Compound & Case & Functional & Remark & Reaction energy (each species adsorbed separately) [eV] \\
\hline
elementary step Si$_{2}$H$_{6}$* → 2 SiH$_{3}$* on a CoSi(100) slab exposing both Co and Si and precovered with 3.4 CH$_{2}$CHCH$_{2}$/nm² & 1.17 nm² cell & RPBE//rev-vdW-DF2 & not checked against measurements; the layer rearranges into a higher form than its reference, and a lower one may exist; an adsorbed state may be short-lived; it may split as it lands & 0.11 \\
CH$_{3}$CHNCH$_{3}$* dissociation to CH$_{3}$CNCH$_{3}$* and H* on NiSi(010) with mixed Ni/Si termination (indexed with b < a < c) & - & rev-vdW-DF2 & not checked against measurements & 0.01 \\